Simulation summary

TaNb$_{5}$Mo$_{6}$ (space group #71) (+3% biaxial strain parallel to (100), zero out-of-plane strain) was studied in r2SCAN, where its mean distance to the nearest neighbour equals 2.817 Å, its shortest distance from Ta to its first shell of neighbours equals 2.818 Å and its longest distance from Ta to its first shell of neighbours equals 2.872 Å.
Ti4Ni2Si3Ge (space group Amm2) (on the lattice of Ti4Pd2Si3Ge) was studied in r2SCAN, where its mean distance to the nearest neighbour equals 2.460 Å and its mean distance from the Ni site to its 4 nearest neighbours equals 2.446 Å.
Within HSE06, LiSc2BiO6 (space group R3) (-2.25% biaxial strain in the (0001) plane, other dimensions held) is found to have a mean distance to the nearest neighbour of 2.027 Å, a shortest distance from Li to its first shell of neighbours of 2.030 Å and a longest distance from Li to its first shell of neighbours of 2.030 Å.
Within r2SCAN, TiIrCuAl5 (space group P3m1) (+3% biaxial strain in the (0001) plane, other dimensions held) is found to have a mean distance to the nearest neighbour of 2.576 Å, a shortest distance from Ir to its first shell of neighbours of 2.535 Å and a longest distance from Ir to its first shell of neighbours of 2.917 Å.
Within r2SCAN, SrCu$_{2}$GeSb$_{2}$ (space group #164) (at the lattice parameters of SrCu$_{2}$SnSb$_{2}$) is found to have a mean distance to the nearest neighbour of 2.825 Å and a mean distance from the Ge site to its 12 nearest neighbours of 3.155 Å.
ordered Ta$_{0.5}$Nb$_{0.5}$As (space group #44) (+2.4% biaxial strain parallel to (001), zero out-of-plane strain) was studied in r2SCAN, where its mean distance to the nearest neighbour equals 2.651 Å, its shortest distance from As to its first shell of neighbours equals 2.648 Å and its longest distance from As to its first shell of neighbours equals 2.677 Å.
Within r2SCAN, HfGe (space group #71) (at the lattice parameters of TaGe) is found to have a mean distance to the nearest neighbour of 2.577 Å and a mean distance from the Hf site to its 6 nearest neighbours of 2.679 Å.
Mn$_{2}$Ti$_{3}$GaS$_{8}$ (space group #166) (at the lattice parameters of Mn$_{2}$Cr$_{3}$GaS$_{8}$) was studied in PBEsol, where its mean distance to the nearest neighbour equals 2.321 Å and its mean distance from the Ti site to its 6 nearest neighbours equals 2.433 Å.
Within r2SCAN+rVV10, Pb3CdSSe3 (space group Imm2) (+2% uniaxial strain along [100], other dimensions held) is found to have a mean distance to the nearest neighbour of 2.772 Å, a shortest distance from S to its first shell of neighbours of 2.680 Å and a longest distance from S to its first shell of neighbours of 2.950 Å.
Mo$_{2}$SnS$_{6}$ (space group #164) (at the lattice parameters of Zr$_{2}$SnS$_{6}$) was studied in r2SCAN+rVV10, where its mean distance to the nearest neighbour equals 2.530 Å and its mean distance from the Mo site to its 6 nearest neighbours equals 2.505 Å.
Within r2SCAN, Hf$_{2}$NbGe$_{2}$ (space group #127) (at the lattice parameters of Ti$_{2}$NbGe$_{2}$) is found to have a mean distance to the nearest neighbour of 2.561 Å and a mean distance from the Hf site to its 6 nearest neighbours of 2.666 Å.
InAl3Se4 (space group P63mc) (on the lattice of InAl3Te4) was studied in r2SCAN+D3(BJ), where its mean distance to the nearest neighbour equals 2.599 Å and its mean distance from the Se site to its 3 nearest neighbours equals 2.599 Å.
Cd$_{2}$SnGeAs$_{4}$ (space group #121) (sheared by +4.5% between the [110] and [001] axes) was studied in r2SCAN, where its mean distance to the nearest neighbour equals 2.525 Å, its shortest distance from As to its first shell of neighbours equals 2.449 Å and its longest distance from As to its first shell of neighbours equals 2.684 Å.
Within PBEsol, Li$_{2}$HCl (space group #166) (+3% biaxial strain parallel to (0001), zero out-of-plane strain) is found to have a mean distance to the nearest neighbour of 2.347 Å, a shortest distance from Li to its first shell of neighbours of 2.302 Å and a longest distance from Li to its first shell of neighbours of 2.482 Å.
Within r2SCAN, WB4 (space group Immm) (+2.25% shear strain between [100] and [010]) is found to have a mean distance to the nearest neighbour of 1.873 Å, a shortest distance from B to its first shell of neighbours of 1.790 Å and a longest distance from B to its first shell of neighbours of 1.941 Å.
alpha-O (space group C2/m) (started as C2/c) was studied in rVV10 (remark: doubtful), where its mean distance to the nearest neighbour equals 1.228 Å, its lattice constant a equals 4.134 Å, its lattice constant b equals 5.292 Å and its lattice constant c equals 3.357 Å.
Within r2SCAN, La$_{2}$RhIn$_{8}$ (space group #123) (sheared by +1.5% between the [001] and [110] axes) is found to have a mean distance to the nearest neighbour of 3.071 Å, a shortest distance from Rh to its first shell of neighbours of 2.768 Å and a longest distance from Rh to its first shell of neighbours of 2.791 Å.
Within r2SCAN, TiNb$_{2}$AlC$_{2}$ (space group #194) (at the lattice parameters of TiMo$_{2}$AlC$_{2}$) is found to have a mean distance to the nearest neighbour of 2.236 Å and a mean distance from the Nb site to its 3 nearest neighbours of 2.123 Å.
Within HSE06, wolframite-type NiMoO4 (space group P2/c) (+1.6% uniaxial strain along [010], other dimensions held) is found to have a mean distance to the nearest neighbour of 1.852 Å, a shortest distance from Ni to its first shell of neighbours of 2.049 Å and a longest distance from Ni to its first shell of neighbours of 2.140 Å.
Within r2SCAN, CuNiO$_{2}$ (space group #166) (at the lattice parameters of CuFeO$_{2}$) (remark: doubtful: a control may not isolate what it is meant to, or may not be quite as described) is found to have a mean distance to the nearest neighbour of 1.874 Å and a mean distance from the Ni site to its 6 nearest neighbours of 1.952 Å.
AuBe5-type UNi$_{5}$ (+3% biaxial strain parallel to (001), zero out-of-plane strain) was studied in r2SCAN, where its mean distance to the nearest neighbour equals 2.520 Å, its shortest distance from U to its first shell of neighbours equals 2.796 Å and its longest distance from U to its first shell of neighbours equals 2.958 Å.
Within r2SCAN, Mn$_{4}$NiGa$_{5}$ (space group #123) (at the lattice parameters of Mn$_{4}$NiAl$_{5}$) is found to have a mean distance to the nearest neighbour of 2.590 Å and a mean distance from the Ga site to its 12 nearest neighbours of 2.651 Å.
TaNbRh6 (space group P4/mmm) (-4.5% biaxial strain in the (001) plane, other dimensions held) was studied in r2SCAN, where its mean distance to the nearest neighbour equals 2.611 Å, its shortest distance from Rh to its first shell of neighbours equals 2.611 Å and its longest distance from Rh to its first shell of neighbours equals 2.676 Å.
orthorhombic Ti$_{3}$Sn (-4.5% biaxial strain parallel to (001), zero out-of-plane strain) was studied in r2SCAN, where its mean distance to the nearest neighbour equals 2.693 Å, its shortest distance from Ti to its first shell of neighbours equals 2.645 Å and its longest distance from Ti to its first shell of neighbours equals 2.918 Å.